DFT results

Calculations on a (100) film of WPt2Ni (about 10 Å thick ({110} on the underlying tetragonal axes), with Pd for the outermost Ni) with GAM yield a D(E) averaged from about 0.2 eV below to about 0.2 eV above EF of 0.737 states/eV per atom. With r2SCAN+D3(BJ), we obtain for a neutral Ga vacancy (5-fold site) in CaPtPdGa2 (space group P4/nmm) (30-atom cell) a D(E) averaged from about 0.4 eV below to about 0.4 eV above EF of 0.403 states/eV per atom. Calculations on Ni6Ga8Al (space group R-3) with HSE06 hybrid DFT yield a D(E) averaged from about 0.4 eV below to about 0.4 eV above EF of 0.214 states/eV per atom. With MACE-MPA-0 (machine-learned potential), we obtain for CoAg4Cu3 (space group P3m1) a C44 of 27.95 GPa and a νH of 0.350.